Calculated properties

AgIrS2 in R-3m by PBEsol → lowest Γ-point phonon frequency excluding acoustic modes (imaginary reported as negative) -25.26 1/cm
Ga3P2As in I-4m2 by PBEsol → lowest Γ-point phonon frequency excluding acoustic modes (imaginary reported as negative) 79.08 1/cm
CuAlSTe in Cc, +1% biaxial strain in the (001) plane by r2SCAN → static dielectric constant ε$_0$ 9.5
C$_3$TiVW in #174 by AM05 → net spin moment 0.00 μB/atom